Relaxed structures from a DFT study of W on Hf's site near the interface of monoclinic HfO2(001) on amorphous SiO2

They can include metastable forms and reference structures, such as a clean host or a free molecule. Learned potentials proposed many of the starting structures, and made any amorphous part.

A periodic cell (Hf99O356Si78W, charge -1, net moment 3 μB), relaxed in HSE06:
534
Lattice="11.5873 11.5557 0 -11.3424 11.5557 0 0 0 26.6217" pbc="T T T"
O 0.532 4.083 0.045
O 2.925 8.707 0.05
O -0.97 1.824 0.109
O -3.518 8.841 0.103
O 7.94 8.827 0.1
O -8.025 11.317 0.089
O 3.471 11.344 0.112
O -0.839 13.384 0.11
O 0.651 15.636 0.056
O 2.992 20.197 0.091
O 1.232 6.772 0.25
O 1.299 18.287 0.211
O -5.178 15.687 0.293
O 6.295 15.722 0.321
O -1.832 5.296 0.514
O 0.609 9.316 0.513
O -8.574 13.847 0.492
O 2.909 13.871 0.518
O -1.708 16.849 0.525
O 0.703 20.861 0.515
O -3.882 11.815 0.622
O 7.577 11.813 0.626
Hf -5.778 11.428 0.687
Hf 5.686 11.386 0.686
O -6.015 7.038 0.753
O 5.438 6.991 0.817
W 3.461 6.822 0.868
Hf -1.449 9.017 0.973
Hf 3.668 18.345 0.954
Hf -1.363 20.567 0.979
Hf 0.784 2.237 1.217
Hf 0.912 13.787 1.23
Hf -3.69 4.492 1.263
Hf -3.599 16.049 1.25
Hf 9.243 12.345 1.411
Hf -2.22 12.354 1.414
Hf -6.642 14.792 1.378
Hf 4.862 14.754 1.401
Hf -9.065 10.102 1.549
Hf 0.152 5.594 1.588
Hf 2.417 10.088 1.569
Hf 0.246 17.142 1.588
Hf -4.642 8.004 1.675
Hf 6.786 7.955 1.651
O 3.595 4.89 1.771
O -10.151 11.872 1.778
O 1.326 11.878 1.789
O -3.03 14.248 1.819
O 8.433 14.24 1.825
O 3.749 16.466 1.767
O -5.607 9.741 1.893
O 5.836 9.726 1.884
O -0.843 7.353 2.001
O -0.714 18.907 2.004
O -1.34 10.698 2.399
O 10.128 10.695 2.396
O -5.872 13.013 2.362
O 5.596 13.011 2.373
O 0.897 3.765 2.536
O -3.73 6.176 2.464
O 1.034 15.334 2.547
O -3.582 17.722 2.475
O -8.183 8.36 2.566
O 3.247 8.369 2.61
O -0.647 1.745 2.74
O -2.847 8.673 2.721
O 8.628 8.674 2.725
O -0.521 13.307 2.742
O -7.612 10.964 2.78
O 3.856 10.97 2.795
O -5.044 15.585 2.824
O 6.43 15.577 2.837
O 1.8 17.828 2.822
O 1.536 6.232 2.954
O -1.172 5.107 3.207
O -7.816 14.395 3.216
O 3.668 14.412 3.232
O -1.011 16.675 3.235
O 1.227 9.744 3.276
O -3.202 12.119 3.288
O 8.267 12.114 3.29
O 1.368 21.296 3.271
O -5.582 7.585 3.488
O 5.912 7.594 3.521
Hf 2.647 4.639 3.659
Hf -1.968 6.968 3.704
Hf 4.829 9.334 3.742
Hf -6.631 9.353 3.742
Hf -11.133 11.561 3.651
Hf 0.34 11.556 3.654
Hf 7.272 13.846 3.693
Hf -4.209 13.853 3.68
Hf 2.744 16.175 3.695
Hf -1.86 18.53 3.705
Hf -7.374 12.615 4.019
Hf 4.096 12.608 4.034
Hf -0.599 3.365 4.146
Hf 1.769 7.928 4.14
Hf -2.8 10.303 4.099
Hf 8.66 10.296 4.094
Hf 1.886 19.491 4.128
Hf -5.15 5.696 4.175
Hf -0.488 14.912 4.158
Hf -5.035 17.26 4.17
O -9.408 12.342 4.412
O 2.059 12.352 4.418
O -2.607 3.039 4.516
O 4.326 5.388 4.505
O -4.812 10.032 4.461
O 6.652 10.045 4.461
O -2.49 14.597 4.509
O 4.443 16.948 4.486
O -0.259 7.579 4.576
O -0.119 19.12 4.566
O 10.542 10.555 5.046
O -5.485 12.871 5.034
O 5.985 12.878 5.044
O 1.304 3.645 5.1
O -3.252 5.937 5.119
O -0.927 10.563 5.051
O 1.427 15.198 5.105
O -3.127 17.488 5.122
O 3.651 8.25 5.184
O -7.826 8.253 5.157
O -0.313 1.47 5.336
O -7.089 10.72 5.348
O -0.189 13.028 5.342
O -2.524 8.395 5.379
O 4.376 10.723 5.353
O -4.739 15.329 5.386
O 6.729 15.34 5.393
O 2.188 17.635 5.416
O -2.392 19.942 5.378
O 2.078 6.096 5.458
O -0.966 4.4 5.949
O 1.36 8.983 5.926
O -3.188 11.305 5.927
O 8.281 11.301 5.93
O -7.747 13.606 5.898
O 3.719 13.607 5.907
O 1.484 20.53 5.92
O -5.51 6.602 6.05
O -0.846 15.94 5.962
O 5.963 6.589 6.063
Hf 1.594 1.75 6.272
Hf -2.977 4.061 6.341
Hf -0.615 8.625 6.342
Hf -5.185 10.967 6.29
Hf 6.282 10.962 6.29
Hf 1.718 13.297 6.283
Hf -2.865 15.616 6.34
Hf -0.491 20.18 6.337
Hf 3.933 6.36 6.388
Hf 4.05 17.918 6.373
Hf -8.361 9.661 6.74
Hf 3.108 9.656 6.745
Hf -1.441 11.98 6.709
Hf 10.027 11.978 6.705
Hf -6.029 14.31 6.713
Hf 5.442 14.312 6.718
Hf 0.781 5.07 6.779
Hf -3.765 7.354 6.788
Hf 0.894 16.623 6.785
Hf -3.643 18.904 6.79
O 2.137 11.45 7.047
O -9.329 11.451 7.042
O -4.751 9.129 7.106
O 6.714 9.125 7.107
O -2.374 13.795 7.135
O 9.095 13.797 7.136
O 4.489 16.094 7.145
O 4.37 4.533 7.157
O -0.149 6.861 7.242
O -0.029 18.414 7.237
O -0.59 10.286 7.649
O -0.465 21.839 7.643
O 1.652 3.36 7.714
O -5.135 12.61 7.659
O 6.33 12.61 7.662
O 1.773 14.915 7.716
O -2.895 5.661 7.771
O -7.466 7.964 7.766
O 4 7.963 7.784
O -2.771 17.214 7.774
O 0.104 1.295 7.948
O -6.681 10.523 7.931
O 4.787 10.522 7.936
O -2.111 8.196 8.038
O 0.226 12.85 7.952
O -4.321 15.184 7.995
O 7.146 15.184 7.995
O 2.571 17.476 8.04
O -1.985 19.751 8.037
O 2.454 5.915 8.061
O 2.008 9.303 8.514
O -2.519 11.64 8.521
O 8.951 11.641 8.52
O -7.066 13.984 8.538
O 4.404 13.991 8.542
O 2.13 20.86 8.507
O -0.313 4.708 8.617
O -0.186 16.266 8.621
O -4.802 7.037 8.681
O 6.668 7.037 8.688
Hf -5.797 8.809 8.935
Hf 5.669 8.808 8.94
Hf -10.377 11.118 8.867
Hf 1.089 11.115 8.872
Hf -3.432 13.43 8.898
Hf 8.034 13.429 8.898
Hf 3.325 4.207 8.976
Hf 3.445 15.765 8.97
Hf -1.229 6.512 9.063
Hf -1.111 18.069 9.064
Hf -6.639 12.154 9.282
Hf 4.827 12.154 9.283
Hf 0.159 2.897 9.367
Hf -4.364 5.208 9.431
Hf -2.086 9.836 9.355
Hf 9.379 9.837 9.353
Hf 0.282 14.451 9.372
Hf -4.242 16.762 9.433
Hf 2.612 19.114 9.448
Hf 2.493 7.555 9.456
O -4.072 9.536 9.732
O 7.394 9.539 9.732
O -8.635 11.811 9.667
O 2.83 11.815 9.668
O -1.827 2.439 9.871
O 0.529 7.102 9.928
O -1.705 13.996 9.871
O -6.245 16.448 9.87
O 5.218 16.451 9.863
O 0.65 18.661 9.922
O -0.21 10.134 10.204
O -0.087 21.69 10.2
O 2.018 3.179 10.307
O -4.756 12.399 10.254
O 6.71 12.399 10.255
O 2.142 14.736 10.307
O -2.506 5.379 10.399
O -7.042 7.738 10.39
O 4.427 7.738 10.401
O -2.382 16.934 10.4
O 0.466 0.992 10.546
O -6.325 10.229 10.513
O 5.14 10.229 10.516
O 0.589 12.548 10.55
O -4.005 14.847 10.531
O 7.459 14.848 10.531
O 2.837 5.598 10.647
O 2.954 17.156 10.636
O -1.77 7.911 10.736
O -1.648 19.466 10.736
O 2.111 8.833 11.115
O -2.495 10.951 11.139
O 8.971 10.951 11.139
O -7.025 13.18 11.066
O 4.442 13.177 11.069
O 2.232 20.391 11.107
O -0.213 3.874 11.253
O -0.09 15.427 11.255
O -4.751 6.123 11.519
Hf -9.021 12.765 11.52
Hf 2.445 12.764 11.523
O -4.626 17.675 11.524
Hf -2.248 3.627 11.581
Hf 4.712 5.923 11.63
Hf -4.402 10.454 11.601
Hf 7.064 10.456 11.602
Hf -2.125 15.183 11.583
Hf 4.832 17.482 11.621
Hf 0.117 8.246 11.712
Hf 0.238 19.805 11.708
Hf -0.708 11.53 11.83
Hf 10.757 11.531 11.827
Hf -5.213 13.755 11.791
Hf 6.253 13.755 11.791
Hf -7.615 9.467 11.894
Hf 3.853 9.463 11.9
Hf 1.554 4.59 12.029
Hf 1.677 16.146 12.028
O -8.442 11.142 12.346
O 3.024 11.14 12.346
Hf -3.05 7.029 12.379
O -3.937 8.757 12.379
O 7.526 8.758 12.378
Hf -2.929 18.585 12.382
O -6.332 15.411 12.496
O 5.132 15.412 12.49
O 1.463 6.868 12.577
O 1.584 18.428 12.572
O -0.446 9.835 12.712
O -0.323 21.392 12.709
O 2.54 2.888 12.844
O -1.707 13.201 12.798
O 9.757 13.201 12.798
O 2.664 14.445 12.846
O -4.14 12.226 12.878
O 7.324 12.226 12.879
O -7.462 7.711 12.998
O 4.003 7.708 13.006
O -3.728 14.625 13.039
O 7.737 14.625 13.04
O -2.116 4.94 13.085
O -6.009 10.504 13.086
O 5.457 10.504 13.088
O -1.993 16.496 13.087
O -0.978 7.065 13.179
O -10.654 12.207 13.153
O 0.811 12.204 13.155
O -0.857 18.623 13.18
O 3.288 5.386 13.279
O 3.41 16.947 13.27
Si -7.348 14.659 13.54
Si 4.119 14.662 13.539
Si 2.716 6.877 13.593
O -6.563 13.153 13.596
O 4.902 13.155 13.601
Si -3.095 13.258 13.641
Si 8.369 13.259 13.642
Si 2.838 18.437 13.586
O 0.473 4.773 13.654
O 0.597 16.333 13.653
Si -0.879 5.574 13.935
Si -0.755 17.133 13.935
Si -6.312 11.608 14.23
Si 5.153 11.608 14.232
O 1.6 9.815 14.272
O 1.723 21.376 14.27
O -3.382 6.921 14.365
O -3.267 18.481 14.367
Si -10.644 11.278 14.464
Si 0.82 11.273 14.465
O 2.301 7.399 15.07
O -0.683 11.01 15.062
O 10.783 11.014 15.063
O -7.545 11.059 15.074
O 3.919 11.057 15.074
O -7.462 15.051 15.059
O 4.016 15.071 15.054
O 2.425 18.961 15.064
O -3.148 13.235 15.265
O 8.316 13.234 15.266
O -5.21 11.807 15.383
O 6.254 11.803 15.386
O -1.057 5.363 15.535
Si 1.614 8.792 15.54
O -0.934 16.924 15.536
Si 1.739 20.353 15.537
O -2.499 9.096 15.571
O 8.969 9.099 15.569
O -9.837 11.958 15.717
O 1.627 11.951 15.719
Si -3.229 7.645 15.775
Si -3.112 19.208 15.775
O 0.071 8.642 15.968
Si -1.111 9.765 16.016
O 0.196 20.201 15.968
Si -0.987 21.323 16.016
Si -4.456 12.943 16.228
Si 7.009 12.938 16.231
Si -8.569 11.127 16.3
Si 2.895 11.121 16.301
O -4.687 7.83 16.422
O 6.775 7.854 16.425
O -5.344 14.298 16.432
O 6.118 14.291 16.438
Si -6.74 15.137 16.485
Si 4.726 15.134 16.487
O -9.005 9.598 16.678
O 2.46 9.591 16.679
O 4.763 5.16 16.758
O 4.895 16.709 16.78
O -2.423 6.875 16.983
O -2.312 18.431 16.982
Si -1.2 5.828 17.071
Si -1.086 17.389 17.073
O -1.228 10.32 17.511
O 10.236 10.321 17.512
O -7.804 14.528 17.524
O 3.65 14.519 17.51
O 0.167 6.539 17.561
O -7.938 11.882 17.566
O 3.527 11.874 17.568
O 0.276 18.107 17.567
O -6.887 7.707 17.651
O 4.583 7.704 17.666
O -4.14 12.333 17.69
O 7.328 12.328 17.692
Si -5.376 8.308 17.783
Si 6.093 8.307 17.797
Si 4.208 6.143 17.925
O -5.128 9.893 17.856
O 6.328 9.892 17.894
Si 4.322 17.705 17.926
O 2.632 5.991 18.138
O 2.744 17.553 18.119
O -1.437 4.665 18.218
O -1.32 16.226 18.22
Si -8.261 13.249 18.379
Si 3.197 13.244 18.372
O 1.509 1.72 18.707
Si -4.43 11.079 18.704
Si 7.039 11.086 18.72
O 1.624 13.265 18.698
Si 1.207 6.362 18.775
Si 1.324 17.921 18.771
Si -1.4 10.589 19.077
Si 10.071 10.592 19.079
O 4.999 5.636 19.236
O -4.815 7.696 19.188
O 6.666 7.676 19.189
O 5.091 17.221 19.258
O -2.996 10.698 19.371
O 8.476 10.704 19.38
O -0.601 11.935 19.449
O 10.873 11.937 19.447
O 1.324 7.721 19.619
O 1.449 19.274 19.624
Si -0.749 4.377 19.69
O 0.656 5.182 19.729
O -7.359 13.28 19.698
O 4.098 13.285 19.692
Si -0.626 15.933 19.689
O 0.782 16.734 19.722
Si 0.395 1.47 19.86
O -0.715 9.391 19.929
O -5.524 11.37 19.852
O 5.958 11.4 19.874
Si 0.511 13.023 19.853
O -0.588 20.949 19.93
O -0.436 2.835 20.008
O -0.317 14.389 19.997
Si -5.329 6.434 20.056
Si 6.151 6.409 20.051
O -4.093 5.449 20.314
O -3.952 16.986 20.32
Si 0.731 8.918 20.497
O -9.636 10.121 20.456
O 1.823 10.124 20.453
Si 0.856 20.473 20.5
Si -6.512 12.332 20.683
Si 4.944 12.349 20.689
O -1.678 4.866 20.922
O -1.541 16.417 20.933
O -10.147 12.549 21.206
O 1.312 12.553 21.201
Si -3.144 5.02 21.548
O -6.005 6.831 21.481
O 5.459 6.797 21.469
O -5.476 13.248 21.499
O 5.952 13.285 21.517
Si -9.256 11.23 21.589
Si 2.201 11.234 21.586
O -7.653 11.538 21.553
O 3.805 11.546 21.552
Si -3.01 16.555 21.559
O 0.56 8.473 22.047
O -6.09 15.725 21.964
O 5.349 15.764 21.995
O 0.684 20.028 22.05
O 7.87 15.158 22.147
O -3.573 15.129 22.151
Si -5.075 14.532 22.371
Si 6.37 14.567 22.381
Si 5.03 5.667 22.55
Si 5.155 17.268 22.572
O -3.178 6.209 22.668
O -3.053 17.737 22.687
O -9.738 10.595 23.02
O 1.717 10.603 23.017
O 3.528 5.757 23.056
O 3.663 17.393 23.11
Si 0.749 9.326 23.408
Si 0.875 20.88 23.411
O -5.346 17.371 23.836
O -5.459 5.857 23.852
O -0.692 9.807 23.933
O -5.279 13.996 23.891
O 6.187 14.035 23.906
O -0.561 21.366 23.94
Si -4.064 6.628 23.978
Si -3.96 18.15 23.986
O -4.344 8.187 24.245
O 7.102 8.155 24.248
O 1.707 4.605 24.331
O -1.189 12.248 24.332
O 10.241 12.243 24.334
O -0.27 2.977 24.424
O -0.095 14.53 24.422
O 1.831 16.229 24.363
Si 3.21 5.14 24.536
O -3.178 10.421 24.495
O 8.284 10.383 24.482
O 1.333 8.408 24.595
O -7.812 12.955 24.576
O 3.661 12.993 24.599
Si 3.338 16.731 24.563
O 1.455 19.957 24.599
O -0.73 5.508 24.758
Si 9.804 10.749 24.799
Si -1.648 10.761 24.799
O -0.634 17.043 24.759
Si -6.536 13.957 24.889
Si 4.937 13.993 24.91
O -7.2 15.411 24.905
O 4.272 15.452 24.919
Si 0.333 4.34 25.058
Si 0.456 15.907 25.071
Si -0.383 1.599 25.209
Si -0.235 13.159 25.217
O -3.299 6.04 25.277
Si -4.186 9.426 25.298
Si 7.273 9.398 25.292
O -3.197 17.574 25.297
O 3.451 6.217 25.626
O -5.514 10.209 25.721
O 5.953 10.201 25.708
O -10.22 12.62 25.652
O 1.267 12.631 25.686
O 3.567 17.77 25.715
Si -1.767 6.212 25.771
Si -1.66 17.76 25.776
O -1.308 7.715 26.014
Si -8.585 12.639 25.968
Si 2.903 12.661 25.996
O -1.198 19.264 26.009
Si 1.428 8.24 26.194
Si 1.492 19.768 26.199
O 9.968 10.748 26.413
O -1.48 10.755 26.412
O -6.141 13.368 26.362
O 5.34 13.399 26.379
